Calculated properties

rVV10 gives CaPS3 (space group R-3, rhombohedral) a bulk modulus B0 of 27 GPa. HSE06 predicts that TiRhSi (space group Pnma, orthorhombic) has a bulk modulus B0 of 210 GPa. PET-OMat-S (machine-learned potential) predicts that Ti2Ir3Sn2 (space group R3m, rhombohedral) (remark: doubtful: the cell is unstable against strain in DFT) has a bulk modulus B0 of 172 GPa. PBEsol gives SrLa2Ag (space group P4mm, tetragonal) a bulk modulus B0 of 27 GPa.